interstitial H in amorphous InGaZnO4 of low density (5.53 g/cm³), 168-atom sample no. 8 by HISS (remark: a learned potential made the glass; the activation energy is too high, to judge by measurements) → long-range diffusion barrier relative to the most stable site, q = +1 1.76 eV
interstitial H in amorphous In-Zn oxide (In:Zn = 1:1), 162-atom sample no. 2 by r²SCAN (remark: a learned potential made the glass; the activation energy is too high, to judge by measurements) → long-range diffusion barrier relative to the most stable site, q = +1 1.14 eV
H interstitial in amorphous Ga-Zn-O (Ga:Zn = 1:2), 156-atom sample no. 7 by DD-PBE0 (remark: a learned potential made the glass; the activation energy is too high, to judge by measurements) → long-range diffusion barrier relative to the most stable site, q = +1 1.49 eV
missing oxygen atom in amorphous In-Ga oxide with an In-to-Ga atomic ratio of 1:1, 180-atom sample no. 8 by HSE06 (remark: a learned potential made the glass; not checked against measurements) → long-range diffusion barrier relative to the most stable site, q = +2 1.72 eV